GGA-PBE predicts that Bi substituting for W (next to 3 S and 3 Se) in W2SSe3 [P3m1] (1 in 8) (remark: doubtful: the moment doesn't fit the electron count, so bands are partly filled on this k-mesh) has a cell spin magnetic moment of 0.532 μ_B and a largest single-site spin moment (m_max) of 0.096 μ_B.

GGA-PBEsol predicts that a neutral vacant Sn site in perovskite SnBaO3 (cell size N_atoms = 35) has a cell spin magnetic moment of 4 μ_B and a largest single-site spin moment (m_max) of 0.379 μ_B.

LDA gives a neutral S-on-Mo antisite (next to 6 Se) in MoSSe [P-6m2] (24-atom cell) (remark: doubtful) a cell spin magnetic moment of 0.376 μ_B and a largest single-site spin moment (m_max) of 0.061 μ_B.

GGA-PBEsol predicts that a Ti substitutional on Nb in double perovskite NbScBa2O6 (Ti doping level: 25%) (remark: doubtful: the k-mesh, or the interpolation on it, may be too coarse) has a cell spin magnetic moment of 0.289 μ_B and a largest single-site spin moment (m_max) of 0.022 μ_B.